Computed values

r²SCAN run on MgZn4Ge [F-43m] (remark: metallic, and in good metals electrons carry most of the heat) finished: K/μ = 6.55, longitudinal acoustic velocity = 3.85 km/s, transverse elastic wave velocity vt = 1.37 km/s, Debye sound velocity vD = 1.56 km/s, Debye characteristic temperature = 183 K, glass limit of κ_lat = 0.57 W/m-K
r²SCAN run on Mg12Au2Ga5 [C2/m] finished: Au 5d contribution to N(EF) in states per eV per Au atom = 0.058, Ga 4s contribution to N(EF) in states per eV per Ga atom = 0.081, Ga 4p contribution to N(EF) in states per eV per Ga atom = 0.48
r²SCAN run on NaCu(SO4)2 [C2/m] finished: net magnetization = 0.0 Bohr magnetons per atom
r2SCAN+U run on MnOF [P41212] finished: atomic volume = 11 Å³/atom